Simulation summary

Formula  Case  Theory  Remark  Activation energy relative to the separately adsorbed reactants [eV]
the reaction MoO(OH)I2* + H* → MoOI2* + H2O* on Mo(110)  -  r²SCAN+rVV10//rev-vdW-DF2  the same calculation in rev-vdW-DF2 missed its lab check; only an estimate, as no saddle converged; further bonds break past the saddle  1.49
reaction Ru(acac)2* + O* → Ru(acac)* + CH3C(O)2CHC(CH3)O* on Ru(0001)  acac: acetylacetonate  optB88-vdW//rev-vdW-DF2  the same calculation in rev-vdW-DF2 missed its lab check; only an estimate, as no saddle converged  2.76